DFT results

r2SCAN+rVV10 predicts that SrLaSb in I4/mmm has an energy of formation of -0.97 eV per atom.
r2SCAN+rVV10 gives triclinic YAl2AsSe6 in P1, #1 a density of 4.22 g/cm³, an energy above competing phases of 55 meV/atom and a cohesive energy of 4.14 eV/atom.
r2SCAN+rVV10 predicts that CaHfBr6 in R-3 has a volume of 30.7 Å³ per atom.
a calculation of effective masses (r2SCAN on HSE06's structure, without spin-orbit coupling) gives Ba2ZnMoO6 in Fm-3m a hole mass in the lightest direction of 1.04 mₑ, a hole mass in the heaviest direction of 1.04 mₑ, a holes' distance to the next band at their edge of 0.36 eV, an electrons' least distance to the next band, among the states near their edge of 0.66 eV and a holes' least distance to the next band, among the states near their edge of 0.00 eV.
r2SCAN+rVV10 predicts that NaBe4P3 in P-3m1 has a net moment of 0.00 μB per atom.
a learned potential, at 300 K with vibrations, on a structure that the potential relaxed and DFT didn't gives cubic NaLi2In in Fm-3m, #225 a volume at 300 K with vibrations by a learned potential of 21.98 Å³ per atom.
vdW-DF3-opt2 predicts that Ga3As2SCl in Pmn21 has a net moment of 0.00 μB per atom.
r²SCAN gives tetragonal CsIn3 in I-4m2, #119 a net moment of 0.00 μB per atom.
r²SCAN gives tetragonal VBO4 in I41/amd, #141 an energy of formation of -2.34 eV per atom.
r2SCAN+rVV10 predicts that monoclinic Li(H2Se)(SeH) in C2/m, #12 has an energy of formation of -0.34 eV per atom.
HSE predicts that orthorhombic CsLuCdTe3 in Cmcm, #63 has a calculated least direct gap of 2.30 eV.
r²SCAN predicts that tetragonal Cs2Bi2O5 in P4/mmm, #123 has a net moment of 0.00 μB per atom.